## TlMnCsO$_3$ [No. 63]
PBE+U results
lattice parameter along the a axis: 5.961 Å
lattice constant b: 14.92 Å
unit-cell edge length c: 5.507 Å

## Pd2PSb2Br [P21]
DFT-r2SCAN results
lattice parameter along the a axis: 6.356 Å
lattice constant b: 6.345 Å
unit-cell edge length c: 6.419 Å
D$_{calc}$: 7.327 g/cc
mean nearest-neighbour distance: 2.561 Å
lattice parameter β (conventional cell): 96.65 °